Calculated properties

* alpha-alumina, N_O-Y_Al, most favourable atomic arrangement for each defect charge: HSE (remark: the pair may not be bound; not checked against measurements) change in formation energy at a hydrostatic volume change of -1.5% (charge -1, Fermi level at the valence band top) 403 meV, change in formation energy at a hydrostatic volume change of +1.5% (charge -1, Fermi level at the valence band top) -396 meV, change in formation energy at -2% biaxial strain in the (001) plane (charge -1, Fermi level at the valence band top) 1006 meV, change in formation energy at +2% biaxial strain in the (001) plane (charge -1, Fermi level at the valence band top) -1163 meV, change in formation energy at -1% strain under uniaxial stress along [100] in the most favourable orientation (charge -1, Fermi level at the valence band top) 160 meV, change in formation energy at +1% strain under uniaxial stress along [100] in the most favourable orientation (charge -1, Fermi level at the valence band top) -217 meV
* 4H-SiC (P63mc), Sc on Si's site next to Si on C's site, in its lowest form at each charge: HSE (remark: not checked against measurements) change in formation energy at a hydrostatic volume change of -1.5% (charge +3, Fermi level at the valence band top) 231 meV, change in formation energy at a hydrostatic volume change of +1.5% (charge +3, Fermi level at the valence band top) -231 meV, change in formation energy at -2% biaxial strain in the (001) plane (charge +3, Fermi level at the valence band top) 458 meV, change in formation energy at +2% biaxial strain in the (001) plane (charge +3, Fermi level at the valence band top) -66 meV, change in formation energy at -1% strain under uniaxial stress along [100] in the most favourable orientation (charge +3, Fermi level at the valence band top) 119 meV, change in formation energy at +1% strain under uniaxial stress along [100] in the most favourable orientation (charge +3, Fermi level at the valence band top) -16 meV
* beta-Ga2O3 (C2/m), Be on Ga's site next to Ge on Ga's site, in its lowest form at each charge: HSE (remark: not checked against measurements) change in formation energy at a hydrostatic volume change of -1.5% (charge 0) -154 meV, change in formation energy at a hydrostatic volume change of +1.5% (charge 0) 145 meV, change in formation energy at -2% biaxial strain in the (001) plane (charge 0) -257 meV, change in formation energy at +2% biaxial strain in the (001) plane (charge 0) 238 meV, change in formation energy at -1% strain under uniaxial stress along [100] (charge 0) -10 meV, change in formation energy at +1% strain under uniaxial stress along [100] (charge 0) 8 meV
* zinc-blende GaAs (F-43m), As on Ga's site next to N on As's site, in its lowest form at each charge: HSE change in formation energy at a hydrostatic volume change of -1.5% (charge 0) -126 meV, change in formation energy at a hydrostatic volume change of +1.5% (charge 0) 119 meV, change in formation energy at -2% biaxial strain in the (001) plane in the most favourable orientation (charge 0) -219 meV, change in formation energy at +2% biaxial strain in the (001) plane in the most favourable orientation (charge 0) 162 meV, change in formation energy at -1% strain under uniaxial stress along [110] in the most favourable orientation (charge 0) -113 meV, change in formation energy at +1% strain under uniaxial stress along [110] in the most favourable orientation (charge 0) -23 meV
* monoclinic hafnium oxide (P2_1/c), S_O-Ti_Hf, most favourable atomic arrangement for each defect charge: HSE (remark: not checked against measurements) change in formation energy at a hydrostatic volume change of -1.5% (charge 0) 209 meV, change in formation energy at a hydrostatic volume change of +1.5% (charge 0) -218 meV, change in formation energy at -2% biaxial strain in the (001) plane (charge 0) 46 meV, change in formation energy at +2% biaxial strain in the (001) plane (charge 0) -209 meV, change in formation energy at -1% strain under uniaxial stress along [100] (charge 0) 28 meV, change in formation energy at +1% strain under uniaxial stress along [100] (charge 0) -32 meV
* α-quartz silica, V_O-V_Si, most favourable atomic arrangement for each defect charge: HSE (remark: depends on the cell's size; not checked against measurements) change in formation energy at a hydrostatic volume change of -1.5% (charge 0) -117 meV, change in formation energy at -2% biaxial strain in the (001) plane (charge 0) 118 meV, change in formation energy at -1% strain under uniaxial stress along [100] in the most favourable orientation (charge 0) -93 meV
* quartz-type germanium dioxide, Al_Ge-V_O, most favourable atomic arrangement for each defect charge: HSE (remark: the supercell may bias an open shell's anisotropy; not checked against measurements) change in formation energy at a hydrostatic volume change of -1.5% (charge 0) 10 meV, change in formation energy at a hydrostatic volume change of +1.5% (charge 0) -14 meV, change in formation energy at -2% biaxial strain in the (001) plane (charge 0) 30 meV, change in formation energy at +2% biaxial strain in the (001) plane (charge 0) -54 meV, change in formation energy at -1% strain under uniaxial stress along [100] in the most favourable orientation (charge 0) -24 meV, change in formation energy at +1% strain under uniaxial stress along [100] in the most favourable orientation (charge 0) -39 meV
* diamond cubic silicon (Fd-3m), Au_Si-O_i, most favourable atomic arrangement for each defect charge: HSE change in formation energy at a hydrostatic volume change of -1.5% (charge 0) 127 meV, change in formation energy at a hydrostatic volume change of +1.5% (charge 0) -124 meV, change in formation energy at -2% biaxial strain in the (001) plane in the most favourable orientation (charge 0) -60 meV, change in formation energy at +2% biaxial strain in the (001) plane in the most favourable orientation (charge 0) -358 meV, change in formation energy at -1% strain under uniaxial stress along [110] in the most favourable orientation (charge 0) -11 meV, change in formation energy at +1% strain under uniaxial stress along [110] in the most favourable orientation (charge 0) -149 meV
* hafnon (hafnium silicate), vanadium substituting for hafnium, most favourable atomic arrangement for each defect charge: HSE (remark: the supercell may bias an open shell's anisotropy; not checked against measurements) change in formation energy at a hydrostatic volume change of -1.5% (charge 0) -173 meV, change in formation energy at a hydrostatic volume change of +1.5% (charge 0) 160 meV, change in formation energy at -2% biaxial strain in the (001) plane (charge 0) -330 meV, change in formation energy at +2% biaxial strain in the (001) plane (charge 0) 198 meV, change in formation energy at -1% strain under uniaxial stress along [100] in the most favourable orientation (charge 0) -69 meV, change in formation energy at +1% strain under uniaxial stress along [100] in the most favourable orientation (charge 0) 56 meV
* cubic aluminum arsenide, Te_As-V_Al, most favourable atomic arrangement for each defect charge: HSE (remark: not checked against measurements) change in formation energy at a hydrostatic volume change of -1.5% (charge -2, Fermi level at the valence band top) -28 meV, change in formation energy at a hydrostatic volume change of +1.5% (charge -2, Fermi level at the valence band top) 11 meV, change in formation energy at -2% biaxial strain in the (001) plane in the most favourable orientation (charge -2, Fermi level at the valence band top) -207 meV, change in formation energy at +2% biaxial strain in the (001) plane in the most favourable orientation (charge -2, Fermi level at the valence band top) -261 meV, change in formation energy at -1% strain under uniaxial stress along [110] in the most favourable orientation (charge -2, Fermi level at the valence band top) -139 meV, change in formation energy at +1% strain under uniaxial stress along [110] in the most favourable orientation (charge -2, Fermi level at the valence band top) -66 meV
* c-indium oxide, Mg_In-Sn_In, most favourable atomic arrangement for each defect charge: HSE (remark: not checked against measurements) change in formation energy at a hydrostatic volume change of -1.5% (charge 0) -109 meV, change in formation energy at a hydrostatic volume change of +1.5% (charge 0) 100 meV, change in formation energy at -2% biaxial strain in the (001) plane in the most favourable orientation (charge 0) -148 meV, change in formation energy at +2% biaxial strain in the (001) plane in the most favourable orientation (charge 0) 134 meV, change in formation energy at -1% strain under uniaxial stress along [110] in the most favourable orientation (charge 0) -40 meV, change in formation energy at +1% strain under uniaxial stress along [110] in the most favourable orientation (charge 0) 9 meV
* ordered Hf0.5Zr0.5O2 (Pc), N_O-Y_Zr, ordered phase of the alloy, minimum-energy defect configuration at each q: HSE (remark: not checked against measurements) change in formation energy at a hydrostatic volume change of -1.5% (charge 0) 204 meV, change in formation energy at a hydrostatic volume change of +1.5% (charge 0) -198 meV, change in formation energy at -2% biaxial strain in the (001) plane (charge 0) 277 meV, change in formation energy at +2% biaxial strain in the (001) plane (charge 0) -269 meV, change in formation energy at -1% strain under uniaxial stress along [100] (charge 0) -39 meV, change in formation energy at +1% strain under uniaxial stress along [100] (charge 0) 34 meV
* w-aluminum nitride, Li_Al-Zn_Al, most favourable atomic arrangement for each defect charge: HSE (remark: the spin is unsure; not checked against measurements) change in formation energy at a hydrostatic volume change of -1.5% (charge 0) 159 meV, change in formation energy at a hydrostatic volume change of +1.5% (charge 0) -166 meV, change in formation energy at -2% biaxial strain in the (001) plane (charge 0) 345 meV, change in formation energy at +2% biaxial strain in the (001) plane (charge 0) -459 meV, change in formation energy at -1% strain under uniaxial stress along [100] in the most favourable orientation (charge 0) 64 meV, change in formation energy at +1% strain under uniaxial stress along [100] in the most favourable orientation (charge 0) -80 meV
* zinc-blende cadmium telluride (F-43m), point defect Ge_Cd, most favourable atomic arrangement for each defect charge: HSE (remark: not checked against measurements) change in formation energy at a hydrostatic volume change of -1.5% (charge +1, Fermi level at the valence band top) 12 meV, change in formation energy at a hydrostatic volume change of +1.5% (charge +1, Fermi level at the valence band top) -12 meV, change in formation energy at -2% biaxial strain in the (001) plane (charge +1, Fermi level at the valence band top) 64 meV, change in formation energy at +2% biaxial strain in the (001) plane (charge +1, Fermi level at the valence band top) 76 meV, change in formation energy at -1% strain under uniaxial stress along [110] (charge +1, Fermi level at the valence band top) 42 meV, change in formation energy at +1% strain under uniaxial stress along [110] (charge +1, Fermi level at the valence band top) 19 meV
* monoclinic ZrO2 (P21/c), F on O's site next to Nb on Zr's site, in its lowest form at each charge: HSE (remark: the supercell may bias an open shell's anisotropy; not checked against measurements) change in formation energy at a hydrostatic volume change of -1.5% (charge 0) 30 meV, change in formation energy at a hydrostatic volume change of +1.5% (charge 0) -20 meV, change in formation energy at -2% biaxial strain in the (001) plane (charge 0) -27 meV, change in formation energy at +2% biaxial strain in the (001) plane (charge 0) -18 meV, change in formation energy at -1% strain under uniaxial stress along [100] (charge 0) 18 meV, change in formation energy at +1% strain under uniaxial stress along [100] (charge 0) -18 meV
* wurtzite GaN (P63mc), Fe on Ga's site next to P on N's site, in its lowest form at each charge: HSE (remark: not checked against measurements) change in formation energy at a hydrostatic volume change of -1.5% (charge -1, Fermi level at the valence band top) 302 meV, change in formation energy at a hydrostatic volume change of +1.5% (charge -1, Fermi level at the valence band top) -296 meV, change in formation energy at -2% biaxial strain in the (001) plane (charge -1, Fermi level at the valence band top) 578 meV, change in formation energy at +2% biaxial strain in the (001) plane (charge -1, Fermi level at the valence band top) -731 meV, change in formation energy at -1% strain under uniaxial stress along [100] in the most favourable orientation (charge -1, Fermi level at the valence band top) 55 meV, change in formation energy at +1% strain under uniaxial stress along [100] in the most favourable orientation (charge -1, Fermi level at the valence band top) -145 meV
* beta-silicon nitride (P6_3/m), Ge_Si-V_N, most favourable atomic arrangement for each defect charge: HSE (remark: not checked against measurements) change in formation energy at a hydrostatic volume change of -1.5% (charge -1, Fermi level at the valence band top) 11 meV, change in formation energy at a hydrostatic volume change of +1.5% (charge -1, Fermi level at the valence band top) -25 meV, change in formation energy at -2% biaxial strain in the (001) plane (charge -1, Fermi level at the valence band top) -388 meV, change in formation energy at -1% strain under uniaxial stress along [100] in the most favourable orientation (charge -1, Fermi level at the valence band top) -106 meV, change in formation energy at +1% strain under uniaxial stress along [100] in the most favourable orientation (charge -1, Fermi level at the valence band top) -6 meV